Calculated properties

Zn$_2$HgS$_2$Se(100) [Imm2, No. 44], 5.9 Å film / PBE+D4 / VBM depth below vacuum 5.71 eV
chalcopyrite GaCuSe$_2$(110), 3.9 Å film / DFT (r2SCAN) / VBM depth below vacuum 5.73 eV